[harmonic transition-state theory on optB88-vdW//rev-vdW-DF2] reaction Al(EtCp)(CH3)2* → Al(EtCp)(CH3)* + CH3* on Al/Ni-terminated NiAl(110) (remark: the same calculation in rev-vdW-DF2 missed its lab check on barriers): log10(kf/s⁻¹) at 200 °C = 13.0, log10(kf/s⁻¹) at 300 °C = 13.1, log10(kf/s⁻¹) at 400 °C = 13.1, 300 °C reverse rate constant per site at unit coverages, log10(k/s⁻¹) = 11.4, log10 of the reaction probability per gas-surface collision at 300 °C = 0.0
[harmonic transition-state theory on rev-vdW-DF2] reaction Pt(Cp)* → Pt* + (Cp)* on Si-terminated PtSi(011) (axes b < a < c) (remark: this method missed its lab check on barriers; the saddle has no imaginary mode on a rigid slab): log10(kf/s⁻¹) at 200 °C = 5.7, log10(kf/s⁻¹) at 300 °C = 7.1, log10(kf/s⁻¹) at 400 °C = 8.2, 300 °C reverse rate constant per site at unit coverages, log10(k/s⁻¹) = 10.7
[harmonic transition-state theory on RPBE//rev-vdW-DF2] bond-breaking step that turns adsorbed Ti(NH₂)I₃ into adsorbed Ti(NH)I₃ plus hydrogen adatom on N/Ti-terminated TiN(100): log10(kf/s⁻¹) at 200 °C = 0.0, log10(kf/s⁻¹) at 300 °C = 2.3, log10(kf/s⁻¹) at 400 °C = 3.8, 300 °C reverse rate constant per site at unit coverages, log10(k/s⁻¹) = 6.4
[harmonic transition-state theory on r2SCAN+rVV10//rev-vdW-DF2] the reaction SiF2N(CH3)2* → SiFN(CH3)2* + F* on Ni/Si-terminated NiSi(111) (remark: the same calculation in rev-vdW-DF2 missed its lab check on barriers; no saddle, as the path falls straight to the products): log10(kf/s⁻¹) at 200 °C = 4.5, log10(kf/s⁻¹) at 300 °C = 6.1, log10(kf/s⁻¹) at 400 °C = 7.3